r2SCAN+rVV10 gives a single Ni adatom on clean α-Al2O3(0001) (remark: this method missed its lab check on barriers; functionals disagree on its spin) an adatom migration barrier for hopping in the most favorable direction of 0.433 eV. RPBE predicts that a single P adatom on Hf(0001) (remark: the same calculation in r2SCAN+rVV10 missed its lab check on barriers; the program warned about an electronic state; the slab's magnetism may be an artefact) has an adatom migration barrier for hopping in the most favorable direction of 0.182 eV. r2SCAN+rVV10 gives a lone Pt atom adsorbed on Ta(110) with both in-plane lattice constants expanded by 1.5% (remark: not checked against measurements) an adatom migration barrier for hopping in the most favorable direction of 0.685 eV. RPBE gives a single Co adatom on Rh(111) under 3% of biaxial tension (remark: not checked against measurements) an adatom migration barrier for hopping in the most favorable direction of 0.217 eV. rev-vdW-DF2 predicts that a single Sn adatom on bare GaN(10-10) (remark: the same calculation in r2SCAN+rVV10 missed its lab check on barriers; assumes that the spin changes freely along the path) has an adatom migration barrier for hopping in the most favorable direction of 0.380 eV and a second-lowest directional hopping barrier for surface diffusion of 1.451 eV. r2SCAN+rVV10 predicts that an isolated tungsten adatom on TiN(111) with NH groups filling all nitrogen sites of the next growth layer (remark: this method missed its lab check on barriers; the adatom is metastable, as it's lower once it enters or rearranges the surface; it may sink or react before it hops; it has partly or wholly broken a bond of the surface; an idealized termination) has an adatom migration barrier for hopping in the most favorable direction of 1.833 eV. rev-vdW-DF2 gives an isolated Al adatom on F-passivated Si(111) with one F per top-layer Si atom (remark: the same calculation in r2SCAN+rVV10 missed its lab check on barriers; an idealized termination) an adatom migration barrier for hopping in the most favorable direction of 0.022 eV. r2SCAN+rVV10 predicts that one Pd adatom on a θ-TaN(0001) slab whose next N layer is wholly NH (remark: this method missed its lab check on barriers; the program warned about an electronic state; the slab's magnetism may be an artefact; an idealized termination) has an adatom migration barrier for hopping in the most favorable direction of 0.162 eV.